{"compound": "LaIr2GaGe", "space_group": "No. 129", "method": "MS-PBEl", "remark": "doubtful: it includes the strain energy of another functional's geometry", "heat of formation [eV/atom]": -0.81}
{"compound": "Sr5Ta4O15", "space_group": "No. 164", "method": "PBEsol", "heat of formation [eV/atom]": -3.13}